First-principles data

formula & system & method & remark & overall reaction energy per atom removed [eV] \\
\hline
F-terminated m-HfO$_2$($\bar{1}$11) (18.3 F nm⁻²) & reaction Hf* + 4 F* + CF3COOH(g) → Hf vacancy + HfF3(CF3COO)(g) + HF(g) at a top Hf atom (originally bonded to 6 F; already out on the surface, 6.3 Å from its lattice site), rebuilt surface, 1.31 nm² simulation cell & HSE06-D3(BJ)//r2SCAN+rVV10 & r2SCAN+rVV10 missed its lab check on which materials etch; the surface has many rebuilt forms, and lower ones may exist; the surface is metastable, as it has a lower form & 2.72 \\
GaF$_3$(01$\bar{1}$2) plus one GaF$_3$ unit & reaction Ga* + 3 F* + 3 HCOOH(g) → Ga(HCOO)3(g) + 3 HF(g) at the added Ga atom (originally bonded to 6 F), A = 2.01 nm² per surface cell & RPBE//r2SCAN+rVV10 & r2SCAN+rVV10 missed its lab check on which materials etch & 0.85 \\